Simulation summary

[r2SCAN+SOC] NbRhGe [Pnma] (remark: The undoped crystal's own electrons and holes change the coefficient by 10 μV/K or more up to 10²¹ per cm³ at 300 K, up to 10²¹ at 600 K and up to 10²¹ at 900 K, and the second set's often at heavier doping and lower temperature too. Those values hang on the overlap, and on giving electrons and holes the same relaxation time. HSE06 gives these bands no gap): undoped conductivity over relaxation time (c, 300 K) = 37 ×10¹⁸ per Ω m s, undoped conductivity over relaxation time (c, 600 K) = 39 ×10¹⁸ per Ω m s, undoped conductivity over relaxation time (c, 900 K) = 43 ×10¹⁸ per Ω m s
[HSE06+SOC] Ag2HgSiSe2S2 [C2]: undoped conductivity over relaxation time (best conducting, 900 K) = 0.0034 ×10¹⁸ per Ω m s, undoped conductivity over relaxation time (second, 900 K) = 0.0033 ×10¹⁸ per Ω m s, undoped conductivity over relaxation time (third, 900 K) = 0.0021 ×10¹⁸ per Ω m s
[r2SCAN+rVV10] epsilon-InSe, 600 K: lattice thermal conductivity (a) = 4.8 W/(m K), lattice thermal conductivity (b) = 4.8 W/(m K), lattice thermal conductivity (c) = 0.68 W/(m K)
[DFT (r2SCAN)] AgMoO3F [P21/m] (remark: without LO-TO splitting): top optical phonon = 986 cm⁻¹
[r2SCAN+SOC] BaSrHfZrO6 [P21], electrons: Seebeck coefficient at 600 K (doping 1e+18 per cm³) = -614 μV/K, Seebeck coefficient at 600 K (doping 1e+19 per cm³) = -418 μV/K, Seebeck coefficient at 600 K (doping 1e+20 per cm³) = -235 μV/K, Seebeck coefficient at 600 K (doping 1e+21 per cm³) = -101 μV/K
[DFT (r2SCAN)] NbO2 [C2/m], 300 K: median free path (heat carriers) = 53 nm, median speed (heat carriers) = 3.0 km/s, median lifetime (heat carriers) = 13 ps
[DFT (r2SCAN)] Sr2BiVO6 [Cmc21]: largest longitudinal e = 0.21 C/m², largest longitudinal d = 0.7 pC/N, largest shear d = 6.1 pC/N, size of hydrostatic d = 4.8 pC/N, largest longitudinal g = 7.0 mV m/N, largest thickness coupling k2 = 0.2 %
[DFT (r2SCAN)] TiCrP [P-62m]: mean linear thermal expansion (100 K) = 4.6 ppm/K, mean linear thermal expansion (200 K) = 9.2 ppm/K, mean linear thermal expansion (300 K) = 10.9 ppm/K, mean linear thermal expansion (400 K) = 11.6 ppm/K, mean linear thermal expansion (500 K) = 12.0 ppm/K, mean linear thermal expansion (700 K) = 12.4 ppm/K
[r2SCAN+rVV10] CdGaSbSe [R3m]: highest mode slope = 5.6 cm-1/GPa, highest mode Gruneisen parameter = 1.34, least Gruneisen parameter of modes from 50 cm-1 = 1.1, bulk modulus = 54 GPa
[DFT (r2SCAN)] TiAl3-type HfGa3: resistivity rise at 300 K = 0.36 % per K, resistivity at 77 K = 2.0 μΩ cm, resistivity of 8nm wire along best of three axes at 300 K = 30 μΩ cm, current weighted mean free path at 300 K = 14 nm, Drude lifetime at 300 K = 14 fs, electronic thermal conductivity by Wiedemann Franz at 300 K = 64 W/(m K)
[r2SCAN+rVV10] Sr2AlGeP [P21/m] (remark: without LO-TO splitting): top optical phonon = 473 cm⁻¹
[r2SCAN+rVV10] AlSbO3 [R-3]: highest phonon frequency = 823 cm-1, highest longitudinal phonon frequency at gamma = 823 cm-1, mean phonon frequency = 418 cm-1, Debye temperature of the mean phonon frequency = 801 K, widest phonon gap = 15 cm-1, zero point energy = 77.7 meV/atom